DFT results

PBEsol gives Y substituting for Cr in A15 Cr3Rh in Pm-3n (1 in 24) (remark: doubtful: the cells may differ in a second way, such as a distortion that only some of them made, so their differences needn't come from the stated change) a substitution energy of 2.0 eV.
MACE-MPA-0 (machine-learned potential) predicts that a neutral In vacancy (next to 9 In and 3 Sn) in SnIn₅ in No. 155 (tin-rich, 24 atoms/cell) has a formation energy of 0.3 eV.
PBEsol predicts that Zr4Ti3Mn5V4 in I4mm has a density of states within about 0.4 eV of the Fermi level of 1.271 states/eV per atom, a spin polarisation near the Fermi level of -0.09 %, a largest spin moment on one atom of 0.717 μB and an energy of mixing from ZrTi2V and ZrMn2V in the P4/mmm structure of 55.43 meV/atom.
r²SCAN predicts that the Zn₂PdBa(001) surface in No. 63 (7.6 Å slab) has a work function of 3.5 eV.
HSEsol gives the (001) surface of KCl₃ (potassium trichloride) in No. 2 (22.8 Å slab) an electron affinity of 4.2 eV.
PBEsol predicts that Cu₂V₆TiTa₃ in No. 160 has a formation energy of 0.0 eV/atom.
PBEsol gives a neutral Ni vacancy (6-fold site) in V6Ni7 in R-3m (52-atom cell) a density of states within about 0.4 eV of the Fermi level of 1.272 states/eV per atom, a spin polarisation near the Fermi level of 1.46 %, a net spin moment of the cell of 7.638 μB and a largest spin moment on one atom of 0.783 μB.
MGGAC predicts that GaCoGe in No. 62 has a density of states within about 0.4 eV of the Fermi level of 0.556 states/eV per atom.
PET-OMat-S (machine-learned potential) gives a neutral Al-on-In antisite (site 2 of 3) in In3Al2P5 in Cm (30-atom cell, from the pure elements) a formation energy of -0.7 eV.
PBEsol gives orthorhombic lanthanum lutetium oxide a median energy of the optical transitions of 8.120 eV.
PBEsol predicts that a W-for-Ta substitution (site 2 of 2) in Mo₈Ta₃ in No. 12 (1-in-9 replacement) has a substitution energy of 0.4 eV.
HISS predicts that PtFeHf₄ in No. 124 has a density of states within about 0.4 eV of the Fermi level of 0.641 states/eV per atom.